compound & symmetry & system & theory & remark & result \\
\hline
Cs2TlVSe4 & I-42m & at 2 GPa & DFT-r2SCAN & - & theoretical minimum direct band gap 1.807 eV \\
Ca2IrRhN2 & Pmmm & - & DFT-r2SCAN & without LO-TO splitting & ω$_{max}$(Γ) 903 cm-1 \\
ZnCdGe & Cmcm, no. 63 & - & AM05 & doubtful: the cell's symmetry or starting geometry may have kept it from a lower structure & enthalpy of formation 0.2 eV/atom \\
SnSc$_{2}$PbO$_{6}$ & R3, no. 146 & - & MACE-MPA-0+D3(BJ) (machine-learned potential) & without LO-TO splitting & ω$_{max}$(Γ) 635 cm-1 \\